{"compound": "otherwise uncovered (110) surface of AlAs", "system": "reaction C2H5* → H* + C2H4(g) (β-hydride elimination; the group's β H atom goes to a surface As atom that is bonded to its site) at two bonded surface atoms (Al-C2H5 and bare As), 1.36 nm² cell", "method": "HSE06-D3(BJ)//r2SCAN+rVV10", "remark": "not checked against measurements", "reaction energy including product desorption [eV]": 1.87, "E_rxn, adsorbed final state, no desorption [eV]": 0.99, "energy cost of desorbing the gaseous product from the surface [eV]": 0.88}
{"compound": "CH3C(CH)CH2(ads) → CH3C(CH)CH(ads) + H(ads) on hexagonal MoSi2(10-11) (Si termination)", "method": "RPBE//rev-vdW-DF2", "remark": "not checked against measurements", "ΔrE for separately adsorbed species [eV]": -0.24}
{"compound": "a-SrTiO3", "system": "reaction Sr-O + H2O → Sr-OH + H-O of one molecule with one Sr-O bond, mean over 3 typical bonds", "method": "r2SCAN on r2SCAN+rVV10 geometries", "remark": "the same calculation in r2SCAN+rVV10 missed its lab check on reaction energies; a learned potential made the glass; the search is unsure in glasses with a metal; at some sites the attacked bond doesn't fully break", "energy of the product minus that of the free molecule plus the empty glass [eV]": 0.06}
{"compound": "amorphous SiO2 slab with a coverage of 4.1 OH nm⁻², holding the O-Ru(PhEt)(Et-chd·H)* complex from addition of Ru(PhEt)(Et-chd) to O-H*", "system": "reaction Ru(PhEt)(Et-chd·H)* + H2 → RuH(PhEt)(Et-chd·H)* + H* (with that H on an atom that held the fragment), 1.45 nm² cell", "method": "optB88-vdW//r2SCAN+rVV10", "remark": "not checked against measurements; a product has no bond to the surface, and might desorb; one patch of a glass that a learned potential made; other bonds change too; the precursor's own reaction is doubtful; the slab has a lower form", "energy change of reaction from isolated reactants to adsorbed products [eV]": -0.25}